Relaxed structures from a DFT study of interstitial Rh in Si3N4 (P63/m)

They can include metastable forms, forms that only their symmetry keeps from distorting, and reference structures, such as a clean host or a free molecule. Many lattices were held, and may come from another functional. Learned potentials proposed many of the starting structures, and made any amorphous part.

A supercell with the defect (96 N, 1 Rh and 72 Si atoms, charge -3), relaxed in r2SCAN:
169
Lattice="0 -13.173 0 11.4082 -6.5865 0 -3.8027 6.5865 11.6245" pbc="T T T"
N 8.622 -15.371 0.704
Si 5.41 -14.692 0.732
N 5.232 -12.964 0.733
N 1.379 -11.202 0.723
N 8.993 -11.183 0.713
Si -0.213 -10.502 0.728
Si 7.408 -10.498 0.732
N -0.01 -8.783 0.718
N 4.815 -8.764 0.728
N 7.606 -8.779 0.733
Si 1.583 -8.112 0.73
Si 9.203 -8.107 0.725
Si 6.218 -7.746 0.732
N 1.433 -6.385 0.713
N 9.009 -6.389 0.709
N 5.162 -4.619 0.717
Si 3.589 -3.892 0.724
N 1.023 -2.161 0.731
N 3.812 -2.178 0.716
Si 2.426 -1.142 0.715
Si 10.01 -14.323 0.771
N 7.569 -4.447 2.111
N 10.399 -17.629 2.159
Si 7.831 -15.915 2.159
N 6.248 -15.157 2.176
N 2.411 -13.365 2.171
N 9.97 -13.355 2.188
Si 5.191 -12.017 2.186
Si 2.202 -11.641 2.188
Si 9.841 -11.633 2.179
N 3.807 -10.981 2.185
N 6.593 -10.996 2.182
Si 3.998 -9.262 2.183
N 2.408 -8.595 2.171
N 10.046 -8.529 2.173
N 6.155 -6.805 2.182
Si 1.42 -5.431 2.173
Si 8.977 -5.442 2.171
Si 5.979 -5.08 2.18
N 0.036 -4.385 2.158
N 2.787 -4.369 2.164
Si 0.221 -2.668 2.191
N 8.745 -15.621 3.53
Si 5.408 -14.717 3.634
N 5.211 -12.977 3.631
N 1.356 -11.185 3.628
N 9.064 -11.021 3.574
Si 7.44 -10.491 3.62
Si -0.257 -10.447 3.628
N -0.051 -8.751 3.621
N 4.803 -8.764 3.637
N 7.585 -8.765 3.637
Si 1.543 -8.106 3.622
Si 9.191 -8.101 3.633
Si 6.201 -7.737 3.643
N 1.554 -6.386 3.564
N 8.982 -6.379 3.623
N 5.154 -4.617 3.632
N 3.805 -2.197 3.633
N 1.016 -2.119 3.627
Si 2.437 -1.141 3.63
Si 3.543 -3.931 3.673
Si 9.893 -14.204 3.793
Si 7.936 -15.787 5.085
Rh 8.086 -13.337 5.084
Si 5.185 -12.022 5.085
Si 2.188 -11.631 5.085
N 3.804 -10.975 5.086
N 6.64 -11.046 5.086
Si 3.974 -9.248 5.085
N 2.391 -8.573 5.086
N 6.167 -6.783 5.088
N -0.528 -6.584 5.085
Si 1.097 -5.585 5.087
Si 8.965 -5.42 5.084
Si -1.625 -5.164 5.086
Si 6.016 -5.042 5.086
N 2.703 -4.423 5.087
N 7.595 -4.383 5.084
N -0.041 -4.282 5.089
Si 0.209 -2.629 5.088
N 6.243 -1.992 5.085
N -1.366 -1.888 5.086
N 2.407 -0.185 5.085
N -1.009 2.135 5.083
Si -1.515 -7.616 6.375
N 5.21 -12.977 6.539
N 1.355 -11.185 6.542
Si -0.258 -10.447 6.538
N -0.051 -8.751 6.545
N 4.804 -8.765 6.532
N 7.585 -8.767 6.535
Si 1.542 -8.106 6.55
Si 9.19 -8.102 6.538
Si 6.202 -7.737 6.534
N 8.982 -6.379 6.544
N 5.155 -4.619 6.54
Si 3.544 -3.932 6.501
N 3.805 -2.198 6.538
N 1.015 -2.119 6.549
Si 5.408 -1.544 6.537
Si 2.437 -1.142 6.538
N 8.745 -15.619 6.638
N 9.064 -11.02 6.598
Si 7.44 -10.493 6.553
N 1.552 -6.385 6.612
Si 5.19 -12.018 7.985
N 3.805 -10.982 7.985
N 6.594 -11.001 7.991
Si 3.997 -9.263 7.985
N 2.408 -8.594 8.001
N -1.437 -6.766 7.979
N 6.156 -6.807 7.997
Si 1.421 -5.429 8.003
Si 5.981 -5.083 7.992
Si -1.567 -5.045 7.993
N 0.036 -4.384 8.023
N 2.788 -4.367 8.011
Si 0.219 -2.667 7.986
Si 7.832 -2.742 8.01
N 6.249 -1.983 7.994
N -1.363 -1.943 7.998
N 2.409 -0.192 7.998
Si -2.431 1.144 7.996
Si 2.2 1.533 7.983
N -1.01 2.132 8.006
N 7.571 -4.446 8.053
Si 7.408 -10.502 9.443
N -0.009 -8.779 9.443
N 4.816 -8.77 9.436
N 7.603 -8.782 9.44
Si 1.583 -8.11 9.443
Si -1.396 -7.733 9.396
Si 3.596 -3.894 9.449
Si -2.208 -1.522 9.446
Si 5.413 -1.519 9.438
Si 2.427 -1.145 9.446
N 5.224 0.206 9.438
N 1.373 1.971 9.448
Si -0.218 2.676 9.438
Si 6.216 -7.747 9.453
N 1.439 -6.381 9.466
N -2.411 -4.593 9.46
N 5.165 -4.623 9.454
N 1.021 -2.16 9.451
N 3.814 -2.179 9.457
N -2.397 0.197 9.455
N -2.784 4.394 9.463
Si 5.186 -12.019 10.891
N 3.802 -10.983 10.875
N 6.592 -11.006 10.891
Si 4.012 -9.265 10.888
N 2.426 -8.564 10.897
N -1.411 -6.792 10.881
N 6.185 -6.801 10.907
Si 1.394 -5.429 10.905
Si -1.587 -5.069 10.898
Si 6.015 -5.074 10.898
N 0.009 -4.393 10.91
N 2.785 -4.394 10.906
N 7.607 -4.394 10.908
Si 0.21 -2.676 10.897
Si 7.824 -2.677 10.908
N -1.376 -1.979 10.899
N 6.237 -1.971 10.898
N 2.391 -0.204 10.905
Si -2.418 1.154 10.898
Si 2.208 1.521 10.897
N -1.021 2.185 10.897
